First-principles data

| crystal | symmetry | method | remark | result |
|---|---|---|---|---|
| titanium monosilicide (TiSi) | Cmmm | MACE-MPA-0 (machine-learned potential) | without LO-TO splitting | highest Γ-point phonon frequency 376 1/cm |
| GeSnO4 | Cmmm | GGA-PBE | - | mean atomic volume 11.1 Å3/atom |